Simulation summary

defect complex of an oxygen vacancy and an added chlorine atom near the a-HfO2/a-SiO2 heterointerface, z = 5.5 Å into amorphous HfO2, with z = 0 at interface 1 | DFT-HSE06 (remark: one site in one model) | net magnetic moment (spin only) in charge state 0 1 μ_B | d(Cl–Hf), shortest bond of the Cl atom, q = 0 2.506 Å | q_IAO(Cl), charge state 0 -0.17 e | peak single-atom spin from Hirshfeld population analysis, on Hf, in the 0 charge state 0.35 μ_B
As on Al's site near the interface of Al2O3 on cation-terminated In0.5Ga0.5As(001), 1.5 Å into the amorphous Al2O3 from interface 1, the upper cation-terminated (001) face of In0.5Ga0.5As against Al2O3, at a site bonded to 4 O | DFT-HSE06 (remark: one site in one model) | net magnetic moment (spin only) in charge state -1 1 μ_B | d(As–O), shortest bond of the As atom, q = -1 1.732 Å | q_IAO(As), charge state -1 1.31 e | peak single-atom spin from Hirshfeld population analysis, on In, in the -1 charge state 0.30 μ_B
O vacancy with added N near the GeO2/Ge(001) interface, z = 0.4 Å into amorphous GeO2, with z = 0 at interface 1 | DFT-HSE06 (remark: one site in one model) | net magnetic moment (spin only) in charge state 0 1 μ_B | d(N–Ge), shortest bond of the N atom, q = 0 1.765 Å | q_IAO(N), charge state 0 -0.84 e | peak single-atom spin from Hirshfeld population analysis, on N, in the 0 charge state 0.46 μ_B
Ge vacancy near the SiO2/strained Si0.5Ge0.5(001) interface (in-plane lattice parameter of Si), 2.1 Å into Si0.5Ge0.5 from interface 1, local environment 2 Ge + 2 Si | DFT-HSE06 (remark: one site in one model; the defect moves or rebonds away from this site; its rebonding leaves an atom further out short of a bond) | net magnetic moment (spin only) in charge state 0 0.00 μ_B | minimum silicon–silicon separation across the vacancy in the 0 charge state 2.39 Å
C on Si's site near the interface of SiO2 on 4H-SiC(1-100), 1.3 Å into the 4H-SiC from interface 2, at a site bonded to 3 C + 1 O | DFT-HSE06 (remark: one site in one model) | net magnetic moment (spin only) in charge state -2 0.00 μ_B | length of the shortest bond formed by the C atom, with C, in the -2 charge state 1.594 Å | q_IAO(C), charge state -2 -0.24 e
Al on Si's site near the interface of pseudomorphic Si0.75Ge0.25 on Si(001), Δz = 2.0 Å into Si from interface 1, site with coordination 4 (all Si) | DFT-HSE06 (remark: one site in one model) | net magnetic moment (spin only) in charge state -1 0.00 μ_B | d(Al–Si), shortest bond of the Al atom, q = -1 2.414 Å | q_IAO(Al), charge state -1 -0.01 e
interstitial hydrogen near the interface of SiO2 with Si0.75Ge0.25(110) pseudomorphically strained to Si, 0.2-Å depth in Si0.75Ge0.25 relative to interface 1, 1 Si first neighbours at q = +1 versus 1 at q = -1 | DFT-HSE06 (remark: one site in one model; its rebonding leaves an atom further out short of a bond; its depth differs with its charge) | net magnetic moment (spin only) in charge state -1 0.00 μ_B | d(H–Si), shortest bond of the H atom, q = -1 1.500 Å | q_IAO(H), charge state -1 -0.11 e
Ge vacancy near the interface of pseudomorphic Ge on Si(001), Δz = 2.2 Å into Ge from interface 1, site with coordination 4 (all Ge) | DFT-HSE06 (remark: one site in one model) | net magnetic moment (spin only) in charge state 0 0.00 μ_B | minimum germanium–germanium separation across the vacancy in the 0 charge state 2.82 Å
Pt on Si's site with added H near the interface of HfO2/SiO2 on Si0.75Ge0.25(001) strained to Si, 3.1 Å into the Si0.75Ge0.25 from interface 1, the upper (001) face of Si0.75Ge0.25 against SiO2 | DFT-HSE06 (remark: one site in one model) | net magnetic moment (spin only) in charge state -2 1 μ_B | peak single-atom spin from Hirshfeld population analysis, on Pt, in the -2 charge state 0.24 μ_B
intralayer interstitial Al in free-standing monolayer MoSe2 (2H phase) | DFT-HSE06 (remark: the same atoms are lower as another defect; the spin is unsure; such sites, shapes and spins missed their lab check) | total spin magnetization for charge state +1 2 μ_B
substitutional N on an O site with added F near the amorphous SiO2/amorphous InGaZnO4 interface, z = 6.5 Å into amorphous InGaZnO4, with z = 0 at interface 1 | DFT-HSE06 (remark: one site in one model) | net magnetic moment (spin only) in charge state +6 0.00 μ_B
Ti on Al's site with added H near the interface of amorphous Al2O3 on amorphous InGaZnO4, 1.3 Å into the amorphous Al2O3 from interface 1 | DFT-HSE06 (remark: one site in one model; the passivant doesn't stay bonded at the defect; its depth differs with its charge) | net magnetic moment (spin only) in charge state +2 0.00 μ_B